Calculated properties

formula	case	theory	remark	core-level Hf 4f7/2 binding-energy shift (relative to the substrate's own line) [eV]
amine-functionalized monoclinic HfO₂(001) bearing 3.8 bridging NH₂ and 3.8 bridging OH groups per square nanometer	surface Hf atom (bonded to 5 O, and to F of the adsorbate; 1.4 Å below the adsorbate-free surface's top heavy atom) beside reacted WF6 (split into F5H2NW (with NH2 from the slab, on Hf and O) and F (on Hf)), at a coverage of 0.95/nm²	PBEsol ΔSCF on r2SCAN+rVV10 geometries	its lab check passed, but had no case like this; the surface is metastable, as it has a lower form; other products may be lower; less sure for a transition metal in a compound	0.03